DFT results

We ran r2SCAN shifted to the HSE06 gap + spin-orbit coupling on CdPb2Br6 (space group P-3) and found that its onset of direct absorption at 1 per μm is 3.45 eV, its calculated onset above band gap is 0.01 eV, its onset of direct absorption at 10 per μm is 3.65 eV, its direct absorption at 589 nm is 0.00 per μm and its efficiency of an ideal solar cell 0.5 μm thick by direct absorption is 1.5 %.

When NaYB4H16 (space group C2221) is calculated with r2SCAN shifted to the HSE06 gap, the onset of direct absorption at 1 per μm is 7.37 eV, the calculated onset above band gap is 0.14 eV, the onset of direct absorption at 10 per μm is 7.55 eV, the direct absorption at 589 nm is 0.00 per μm and the efficiency of an ideal solar cell 0.5 μm thick by direct absorption is 0.0 %.

When W2Sr3O9 (space group R-3c) is calculated with r2SCAN shifted to the HSE06 gap, the onset of direct absorption at 1 per μm is 5.18 eV, the calculated onset above band gap is 0.24 eV, the onset of direct absorption at 10 per μm is 5.43 eV, the direct absorption at 589 nm is 0.00 per μm and the efficiency of an ideal solar cell 0.5 μm thick by direct absorption is 0.0 %.

When C13H17BrO3 (space group P21) is calculated with r2SCAN+rVV10 shifted to the HSE06 gap, the onset of direct absorption at 1 per μm is 4.08 eV, the calculated onset above band gap is 0.07 eV, the onset of direct absorption at 10 per μm is 4.17 eV, the direct absorption at 589 nm is 0.00 per μm and the efficiency of an ideal solar cell 0.5 μm thick by direct absorption is 0.0 %.